Calculated properties

* MoP (No. 187), interstitial chlorine, Cl at its preferred site, with 3 Mo and 6 P in its coordination shell: r²SCAN ħω_min of the three Cl normal modes (frozen host) 28 meV, intermediate ħω of the three localized Cl modes in a rigid host lattice 64 meV, vibrational quantum hν of Cl in a rigid host (stiffest of three modes) 64 meV
* single In adatom at a close-packed step of Ir(100): transition-state theory on PBEsol with r²SCAN+rVV10's prefactor (remark: the same calculation in r2SCAN+rVV10 missed its lab check on barriers) hopping rate per path for step descent at 25 °C 0.022 s⁻¹, hopping rate per path for step descent at 100 °C 16 s⁻¹, hopping rate per path for step descent at 250 °C 30000 s⁻¹, hopping rate per path for step descent at 400 °C 1.9e+06 s⁻¹
* NbSi$_2$ (No. 180), vacancy-mediated rhodium diffusion, Nb-site species + V_Nb pair, chemical-potential range cut off by elemental precipitation or spontaneous vacancies, stability against other compounds not imposed: PBEsol on r²SCAN geometries (remark: the same calculation in r2SCAN missed its lab check; an upper bound; diffusion in real samples may be far faster) activation energy of diffusion with equilibrium vacancies, Nb-rich 8.50 eV, activation energy of diffusion with equilibrium vacancies, Si-rich 6.52 eV
* decomposition of adsorbed WCl$_6$ to adsorbed WCl$_5$ and adsorbed Cl on silicon-terminated tetragonal WSi$_2$(112) with 6.4 preadsorbed chlorine atoms per square nanometer, 1.24 nm² of surface per periodic cell: harmonic transition-state theory on optB88-vdW//rev-vdW-DF2 (remark: the same calculation in rev-vdW-DF2 missed its lab check on clean surfaces' barriers; the surface itself rearranges; it may split as it lands; a ligand has nearly left the adsorbed molecule; the layer has a lower arrangement that the search missed; the barrier may be too high, as the path starts above the reactants' lowest state; the layer rearranges into a higher form than its reference, and a lower one may exist; may include a further rebuilding of the surface; may be too fast, as any rise to the separated fragments isn't counted) 200 °C forward rate constant, log10(k/s⁻¹) 8.2, 300 °C forward rate constant, log10(k/s⁻¹) 8.9, 400 °C forward rate constant, log10(k/s⁻¹) 9.4